Computed values

According to r²SCAN, Y6Ge2AsS3 [C2/m] has a V_zz(Ge) of 0.76 ×10²¹ V/m², a η of the EFG at Ge of 0.14, an unsigned quadrupole coupling constant (QCC) of Ge of 3.58 MHz, a highest zero-field quadrupole resonance frequency of the Ge nuclei of 0.596 MHz, a V_zz(As) of 2.09 ×10²¹ V/m² and a η of the EFG at As of 0.48.